Calculated properties

formula & symmetry & system & functional & remark & hole eff. mass (directional harmonic avg.) [m0] \\
\hline
KF & Fm-3m, cubic & uniaxially strained by -1% along [001] & PBE+D3(BJ) & doubtful & 2.787 \\
SnSi4C5 & P3m1 & -3% uniaxial strain along [1-100] & GGA-PBE & doubtful: the gap is so narrow that the bands may be inverted & 0.590 \\
ZnGeN2 & P21/c & - & GGA-PBE & - & 0.590 \\
Pb3ZrTi2O9 & Pm, monoclinic & -1.5% [010] uniaxial strain, lateral dimensions fixed & r²SCAN & doubtful & 0.551 \\